Calculated properties

1. AgZnPd$_4$Pt$_4$ (No. 12): HSE06 theoretical E$_{gap}$ 0.0 eV
2. Al$_2$ZnSiN$_4$ (No. 121): HSE06 theoretical E$_{gap}$ 4.5 eV
3. Ga$_5$InAs$_6$ (No. 157): r2SCAN theoretical E$_{gap}$ 0.7 eV
4. Ti3NbAl4 (Pm): r2SCAN theoretical E$_{gap}$ 0.0 eV
5. KSrTi2O6 (P4/mmm): PBEsol theoretical E$_{gap}$ 0.0 eV
6. HfTe (P4/nmm): HSE06+D3(BJ) (remark: doubtful: it relaxed to a cell whose proportions differ from the given one's by over 8%) theoretical E$_{gap}$ 0.0 eV
7. LuGeTe (P4/nmm), on the lattice of ScGeTe: LDA theoretical E$_{gap}$ 0.0 eV
8. Ga$_4$ZnP$_4$S (No. 160), +1% biaxial strain in the (11-20) plane: optB88-vdW theoretical E$_{gap}$ 1.5 eV